DFT results

We ran HSE06 on r2SCAN+rVV10 geometries on an isolated slab with 2 metal-atom layers built from bulk non-polar Pbcn Hf0.5Zr0.5O2 in the (111) orientation (indices based on a 4.9 × 5.7 × 5.2 Å unit cell, layered Hf/Zr ordering, bare surfaces) (remark: not checked against measurements; it may have no barrier to the lower form; only metastable) and found that its surface energy (mean of both faces) is 1.27 J m⁻² and its absolute vacuum-level difference between the two surfaces is 0.24 eV. We ran r2SCAN on r2SCAN+rVV10 geometries on an unsupported 8-cation-layer (110) slab cleaved from ferroelectric o-HfO2 (Pca21) (polar c axis, +3% in-plane biaxial strain, unpassivated) (remark: not checked against measurements; it may have no barrier to the lower form; only metastable) and found that its surface energy (mean of both faces, relative to the equally strained crystal) is 1.66 J m⁻², its ΔE vs. unstrained bulk m-phase (P21/c) is 629.4 meV per cation and its absolute vacuum-level difference between the two surfaces is 0.00 eV. When the (100) cubic wolfram surface (Im-3m) (reconstruction not included) is calculated with DFT-PBEsol (remark: not checked against measurements), the surface energy is 4.37 J m⁻². In the lab, W (Im-3m) shows a mean surface energy of 2.8 J/m² (crystal-vapor). When a free-standing (110)-cut membrane of rutile-structured GeO2 (P42/mnm) comprising 4 cationic layers (1 added O per 36 Å² on each face, bound as peroxide, 2×1 supercell) is calculated with r2SCAN+rVV10 (remark: not checked against measurements), the surface energy (mean of both faces, relative to the crystal and free O2 at 0 K) is 1.96 J m⁻², the excess energy over bulk rutile (space group P42/mnm) and isolated O2 at 0 K is 548.1 meV per cation, the energy to add oxygen from O2 to the adsorbate-free film as peroxide, per added atom (negative if downhill) is 1.205 eV, the absolute vacuum-level difference between the two surfaces is 0.00 eV and the change in ionization potential relative to the bare film (from the bulk VBM, averaged over both surfaces) is 0.13 eV. We ran RPBE on rescaled PBEsol geometries on the (331) cubic platinum surface (Fm-3m) (off-cut from (111), not reconstructed) (remark: not checked against measurements) and found that its surface energy is 1.45 J m⁻². In experiments on Pt (Fm-3m), the mean surface energy is 2.28 J/m² (solid at melting point). When a wurtzite GaN (0001) slab model (space group P63mc, 6 cation layers, no substrate) (OH⁻/H⁺ adsorbed on the positive/negative polar surface, 3 of each per 2×2 supercell of area 35 Å²) is calculated with one-shot HSE06 on r2SCAN+rVV10 orbitals and geometries (remark: not checked against measurements), the surface energy (mean of both faces, relative to the crystal and free H2O at 0 K) is 0.29 J m⁻² and the total energy minus the energies of bulk wurtzite (B4, P63mc) and isolated H2O at 0 K is 53.2 meV per cation. We ran r2SCAN on r2SCAN+rVV10 geometries on a free-standing (111) slab of cubic (Fm-3m) ZrO2 with 5 cation layers (at a biaxial strain of +3%, bare, with symmetry imposed) (remark: not checked against measurements; keeps its phase only while its symmetry is held) and found that its surface energy (mean of both faces, relative to the equally strained crystal) is 1.28 J m⁻², its ΔE vs. unstrained bulk m-phase (P21/c) is 593.7 meV per cation and its absolute vacuum-level difference between the two surfaces is 0.00 eV. When a suspended 8-cation-layer-thick TiO2 membrane cut parallel to the (100) plane of anatase (I41/amd) (3 added O per 72 Å² on each face, bound as peroxide, 2×1 supercell) is calculated with one-shot HSE06 on r2SCAN+rVV10 orbitals and geometries (remark: not checked against measurements), the surface energy (mean of both faces, relative to the crystal and free O2 at 0 K) is 1.33 J m⁻², the energy to add oxygen from O2 to the adsorbate-free film as peroxide, per added atom (negative if downhill) is 0.966 eV and the change in ionization potential relative to the bare film (from the bulk VBM, averaged over both surfaces) is 0.25 eV. We ran r2SCAN on r2SCAN+rVV10 geometries on a theta-Al2O3 (010) slab model (space group C2/m, 10 cation layers, no substrate) (reference cell for hkl: 11.8 × 2.9 × 5.6 Å, adsorbate loading per face: 3 H2O per 64 Å²) (remark: the same calculation in r2SCAN+rVV10 missed its lab check) and found that its surface energy (mean of both faces, relative to the crystal and free H2O at 0 K) is 0.51 J m⁻² and its energy of adsorption on the initially bare film, per H2O (negative when energetically favoured) is -1.862 eV. We ran HSE06 on r2SCAN+rVV10 geometries on a free-standing fluorite (Fm-3m) CeO2(100) slab with 6 cation layers (uncapped, biaxial strain: +2%) (remark: not checked against measurements) and found that its surface energy (mean of both faces, relative to the equally strained crystal) is 1.48 J m⁻², its energy relative to the bulk cubic (fluorite, Fm-3m) phase without strain is 536.9 meV per cation, its energy of the equally strained crystal that it was cut from relative to the bulk cubic (fluorite, Fm-3m) phase without strain is 65.7 meV per cation and its absolute vacuum-level difference between the two surfaces is 0.00 eV.